{"formula": "Mg5NiPt6", "sg": "Immm, orthorhombic", "xc": "r2SCAN meta-GGA", "elastic constant (C44) [GPa]": 89.4, "elastic constant (C55) [GPa]": 96.0, "elastic constant (C66) [GPa]": 88.8}
{"formula": "VO2Te", "sg": "C2/m, monoclinic", "xc": "r2SCAN+U", "states at Fermi level with spin-orbit coupling [per eV per atom]": 0.31}